Computed values

hydroxylated β-Ga2O3(010) at a terminal OH coverage of 5.8 nm⁻² and a bridging OH coverage of 5.8 nm⁻², C atom (in C5H7O2; bonded to 3 H and C; 2.8 Å above the adsorbate-free surface's top heavy atom) of reacted acetylacetone (enol) (split into C5H7O2 (on Ga) and H (on O)), adsorption density 0.73 nm⁻² by r2SCAN+rVV10 (remark: other products may be lower) → carbon–hydrogen bond length 1.09 angstrom, C-C bond distance 1.50 angstrom
alpha-quartz SiO2 (space group P3221), Sn on Si's site next to interstitial Na, in its lowest form at each charge by r2SCAN (remark: depends on the cell's size; not checked against measurements) → relaxation volume in charge state 0 41.8 Å3
ordered Hf0.5Zr0.5O2 (space group Pc), Ti_Hf–H_i pair, polar orthorhombic phase, Hf and Zr in alternate (001) planes, charge -3, C1 symmetry, local vibrational mode: the 2nd highest of 3 by r2SCAN → mode frequency (harmonic) 1370 cm⁻¹, ω_harm (defect H → D) 983 cm⁻¹
Si3N4/GaN system (polar GaN orientations), Ga atom (bonded to 3 N at 1.98 to 2.06 Å and 1 Ga at 2.61 Å; 1.8 Å from the defect's centre; 6.1 Å into the GaN from the interface at the Ga face (0001) of GaN) at an N vacancy (charge -1; 6.0 Å into the GaN from the interface at the N face (000-1) of GaN) in a stack by HSE06 (remark: one small model of the interface) → net charge on Ga from ground-state IAO population analysis 0.55 e